First-principles data

Q: What does optB86b-vdW on r²SCAN geometries give for dissolved Sc in Ta2C (space group P-3m1) (rich limits set by the pure elements or spontaneous vacancies, ignoring other compounds) (remark: the same calculation in r2SCAN missed its lab check)?
A: The equilibrium activation energy for diffusion by the Ta vacancy mechanism, relative to its most stable site (Ta-rich limit) is 8.45 eV and the equilibrium activation energy for diffusion by the Ta vacancy mechanism, relative to its most stable site (C-rich limit) is 7.46 eV.

Q: What does optB86b-vdW on r²SCAN geometries give for dissolved Na in Ta2N (space group P-31m) (rich limits set by the pure elements or spontaneous vacancies, ignoring other compounds) (remark: the same calculation in r2SCAN missed its lab check)?
A: The equilibrium activation energy for diffusion by the Ta vacancy mechanism, relative to its most stable site (Ta-rich limit) is 6.35 eV and the equilibrium activation energy for diffusion by the Ta vacancy mechanism, relative to its most stable site (N-rich limit) is 4.80 eV.

Q: What does PBEsol on r²SCAN geometries give for solute Ir atoms in TaSi2 (space group P6222) (element-rich limits at μi = μi(pure element) or where a vacancy formation energy reaches zero, other compounds neglected) (remark: the same calculation in r2SCAN missed its lab check; this route is in doubt)?
A: The equilibrium activation energy for diffusion by the Ta vacancy mechanism, relative to its most stable site (Ta-rich limit) is 9.81 eV and the equilibrium activation energy for diffusion by the Ta vacancy mechanism, relative to its most stable site (Si-rich limit) is 7.03 eV.